GaIn5As2Sb4 (#6), Sn_Sb defect (site 4 of 4), 1/8 substitution / r2SCAN / substitutional energy 0.24 eV
LaAu2AgAl2 (P-3m1), (10-10) surface, 11.5 Å film / r2SCAN / average nearest-neighbor distance 2.678 angstrom / film thickness (nucleus to nucleus) 10.07 angstrom / closest atom–atom distance 2.475 angstrom
Ba3SSe2 (P-3m1) / r2SCAN / length of lattice vector a 4.645 angstrom / lattice parameter c 11.38 angstrom
CrRu2Sn (R-3m) / optB88-vdW (remark: doubtful: the average over energy may be far from the value at the Fermi level itself, and can even change the other way) / density of electronic states g(E) within roughly 0.4 eV on either side of the Fermi level 0.471 states/eV per atom
Ni12Co3Fe (#38) / HSE06 / calculated band gap 0.00 eV
AmI2 (P21/c), (001) surface, 11.4 Å film / PBEsol+U (remark: doubtful: it includes the strain energy of another functional's geometry) / surface formation energy 0.30 J/m²
Mg2CuAl (P63/mmc), (0001) surface, 12.6 Å film / PBEsol / density of electronic states g(E) within roughly 0.2 eV on either side of the Fermi level 0.341 states/eV per atom
Al4Pt2RhRu (#99) / r2SCAN / cell volume per atom 13.8 Å3/atom
SrAg2AlSe4 (I222), (001) surface, 7.8 Å film / r2SCAN / surface formation energy 0.37 J/m²
Cu6Co8RuFe (#69) / SevenNet-0 (machine-learned potential) / polycrystalline transverse sound velocity 2.168 km/s / Debye temperature from elastic constants 322.5 K
MgLaPtGe2 (I-4m2), neutral La vacancy, 25-atom cell / AM05 / density of electronic states g(E) within roughly 0.4 eV on either side of the Fermi level 0.323 states/eV per atom
InMg8 (#139), neutral N_i defect, supercell of 27 atoms / PBEsol / density of electronic states g(E) within roughly 0.4 eV on either side of the Fermi level 0.412 states/eV per atom
Bi4Mg2SrBa (#107), Sb_Bi defect (site 2 of 3), 1/20 substitution / r2SCAN / substitutional energy -0.36 eV
Ga2Cu2ScY (#164), Ti_Sc defect, 1/6 substitution / r2SCAN / length of lattice vector a 4.244 angstrom / lattice parameter c 6.777 angstrom / mean dopant–neighbour distance over the 12 closest atoms 2.800 angstrom / relative change in volume per atom -0.923 %
Zn4Cu3La2Mg (#115), neutral La_Mg defect, 40-atom cell, μ_i = μ_i(pure element) / SevenNet-l3i5 (machine-learned potential) / formation energy 0.64 eV
(100) BiMg8 surface (#139), 19.4 Å thick / WC (remark: doubtful) / density of electronic states g(E) within roughly 0.2 eV on either side of the Fermi level 0.389 states/eV per atom
Au3Rh2NiAg6 (#65) / r2SCAN / mass per unit volume 12.79 g/cc / average nearest-neighbor distance 2.782 angstrom / length of lattice vector a 3.943 angstrom / b-axis lattice constant 11.89 angstrom / lattice parameter c 8.320 angstrom / mean separation ⟨d⟩ between nickel and its 12 closest neighbors 2.791 angstrom
In4Ba9 (#2), neutral Va_In defect, In-rich limit, 26-atom supercell / PET-OMat-S (machine-learned potential) / formation energy 1.18 eV
Pb2Cd2RbCs3 (#6), Tl_Pb defect (site 2 of 2), 1/8 substitution / r²SCAN+rVV10 / total spin magnetic moment of the cell 1 μB / largest atomic spin magnetic moment 0.129 μB
gamma-MnP4, Fe_Mn defect (site 2 of 2), 1/8 substitution / DD-r²SCANH / calculated largest energy gap near the Fermi level 1.036 eV / calculated energy gap between occupied and unoccupied states 1.036 eV / total spin magnetic moment of the cell 1 μB / largest atomic spin magnetic moment 0.946 μB; vs observed: undoped MnP4 (monoclinic 8-layer (8L), C2/c): band gap 0.28 eV (single crystal, thermal gap, twice the resistivity activation energy, resistivity vs temperature)
GeS2 (#43), W_Ge defect (site 2 of 2), 1/12 substitution / r2SCAN / substitutional energy 0.82 eV
(100) CoCaSi surface (#129), 5.8 Å thick / PBEsol / surface formation energy 1.35 J/m²
RhPt3 (R-3m), (11-20) surface, 12.4 Å film / PBEsol / work function Φ 5.23 eV
La6In2N (Fm-3m) / LDA / density of electronic states g(E) within roughly 0.4 eV on either side of the Fermi level 0.975 states/eV per atom
W2SeTe3 (P-3m1), neutral H interstitial, 48-atom cell / LDA (VWN) / calculated energy gap between occupied and unoccupied states 0.000 eV
WHfSi (#62), Ti_Hf defect, 1/8 substitution / HSE06 / density of electronic states g(E) within roughly 0.4 eV on either side of the Fermi level 0.313 states/eV per atom
LaCuO3 (Imma), Pd substituting for Cu, 1 in 8 / r2SCAN / length of lattice vector a 5.440 angstrom / b-axis lattice constant 7.713 angstrom / lattice parameter c 5.551 angstrom / mean dopant–neighbour distance over the 6 closest atoms 1.998 angstrom / relative change in volume per atom 1.706 %
AlAu2Pd2 (#139), In_Al defect, 1/5 substitution / r2SCAN / density of electronic states g(E) within roughly 0.4 eV on either side of the Fermi level 0.293 states/eV per atom
MgZnGeSiAs4 (I-4) / PBEsol / mass per unit volume 4.426 g/cc / average nearest-neighbor distance 2.420 angstrom / length of lattice vector a 5.755 angstrom / lattice parameter c 11.11 angstrom / mean separation ⟨d⟩ between zinc and its 4 closest neighbors 2.474 angstrom / mean separation ⟨d⟩ between magnesium and its 4 closest neighbors 2.572 angstrom
AlZr6O (#148), neutral Va_O defect, supercell of 32 atoms / r2SCAN / density of electronic states g(E) within roughly 0.4 eV on either side of the Fermi level 0.893 states/eV per atom
Sc5Co4Cu (P4/mmm), (110) surface, 6.5 Å film / HSE06 / calculated band gap 0.00 eV
Al3N2P (#119) / HSE06 / calculated largest energy gap near the Fermi level 0.907 eV / calculated energy gap between occupied and unoccupied states 0.907 eV